W2Si3As3SeS3 (space group P-6), (10-12) surface | r²SCAN+rVV10 (remark: may be polar) | E_surf 0.97 J/m2
Li2Lu2Y4N7 (space group R3m) | r²SCAN | shear elastic modulus 101 GPa | Young's modulus 247 GPa
open-framework silicon (Si24) (space group Cmcm) | r²SCAN | crystal density 2.15 g/cc | formation energy ΔEcp relative to the most competing phases 110 meV atom⁻¹ | cohesive energy 4.56 eV atom⁻¹; vs experiment: density 2.163 g/cm³ (Si24); Si (Fd-3m): cohesive energy 450 kJ/mol (heat of vaporisation)
Sc5Zr2AlC6O2 (space group I4/mmm) | r²SCAN | formation energy per atom -1.28 eV atom⁻¹
TaW3N (space group P4/nmm), (001)-oriented surface | r²SCAN | E_surf 1.54 J/m2
ordered Ge0.2Si0.8C (space group I-4), (120)-oriented surface | r²SCAN | ionization potential (IP) 5.51 eV
Hf2Co2SnSb (space group P321) | r²SCAN | formation energy per atom -0.39 eV atom⁻¹
AlVO4 (space group Cmm2) | r²SCAN | net magnetization 0.00 μB per atom
NaRhGe2O6 (space group P-31m), temperature: 300, mass of: Na, mass: 6.5 | Boltzmann equation in PET-MAD, on a structure that the potential relaxed and DFT didn't, with Na's mass set to 6.5 | off-diagonal share of the phonon thermal conductivity at room temperature (BTE, machine-learned force field, mass of one atomic species changed) 6.20 % | four-phonon scattering fraction for heat-carrying phonons at room temperature (BTE, MLIP, one element's mass changed) 15.9 % | κ-weighted median phonon MFP at room temperature with mass substitution on one element (Boltzmann transport, ML force field) 15.5 nm | a-axis lattice thermal conductivity at room temperature (BTE, machine-learned potential, atomic mass of one element modified) 10.19 W/mK | lattice thermal conductivity along the b axis at room temperature from the Boltzmann transport equation using a machine-learning potential with the atomic mass of one element changed 10.19 W/mK | MLIP-based κph parallel to c at room temperature from the Peierls–Boltzmann equation, with one element assigned a different atomic mass 0.72 W/mK
GaAl3N4 (space group Cm) | Boltzmann equation in r²SCAN | off-diagonal share of the lattice thermal conductivity at room temperature from r2SCAN Boltzmann transport 0.07 % | κL anisotropy (max/min) at room temperature from the r²SCAN phonon BTE 1.41 | lattice thermal conductivity along the least conductive direction at room temperature (BTE, r2SCAN) 122.75 W/mK | mean relative phonon linewidth at room temperature (BTE, r2SCAN) 0.26 % | r2SCAN direction-averaged lattice thermal conductivity κL at room temperature 145.5 W/mK
CsNbB2O6 (space group Pmn21) | HSE | theoretical VBM–CBM gap 4.81 eV
BiInSnGeTe6 (space group P-3) | HSE | theoretical VBM–CBM gap 1.10 eV
Sc3B3N (space group R-3m), (0001) surface | GGA-PBEsol | E_surf 1.36 J/m2
Cs2Bi3Sb (space group R-3m) | r²SCAN | net magnetization 0.00 μB per atom
ordered In0.5Ga2.5N2 (space group P3m1) | r²SCAN | transport spin polarisation Pt (negative for minority spin) 0.00 % | ωp,min over all directions 0.37 eV | ħω_p (largest principal component) 5.20 eV | resistivity × mean free path (ρλ) 22.2 10⁻¹⁶ Ω m² | minimum ρλ over the transport axes 14.9 10⁻¹⁶ Ω m² | √⟨v_F²⟩ 6.66 10⁵ m/s
InPa3N6 (space group Cmc21) | r²SCANh (remark: without LO-TO splitting) | maximum zone-center phonon frequency (no LO-TO splitting) 707 cm-1